First-principles data

When Cs$_{4}$Hg$_{4}$Tl$_{4}$BiSb$_{3}$ (R3m) is calculated with PBEsol (remark: doubtful: the cell's symmetry or starting geometry may have kept it from a lower structure), the density of states N(E) averaged over approximately E$_{F}$ ± 0.4 eV is 0.519 states/eV per atom.

When Nb₂VReS₈ (Imm2, No. 44) is calculated with HSE06+D3(BJ), the density of states N(E) averaged over approximately E$_{F}$ ± 0.4 eV is 0.318 states/eV per atom.

When Cu$_{3}$Ta$_{13}$ (Amm2) (lattice parameters set to Cu$_{3}$Mo$_{13}$ values) is calculated with r2SCAN, the density of states N(E) averaged over approximately E$_{F}$ ± 0.4 eV is 0.741 states/eV per atom.

We ran r2SCAN on MnNi5Ga6 (Immm) (-2% biaxial strain in the (001) plane) (remark: not the ground state; doubtful: it relaxed to a cell whose proportions differ from the given one's by over 8%) and found that its density of states N(E) averaged over approximately E$_{F}$ ± 0.4 eV is 0.467 states/eV per atom, its DOS spin polarization near E$_{F}$ is -15.37 %, its maximum local spin moment is 3.307 μ_B, its strain energy E$_{s}$ is 7.387 meV/atom and its average in-plane normal stress (+ tensile, − compressive) is -4.980 GPa.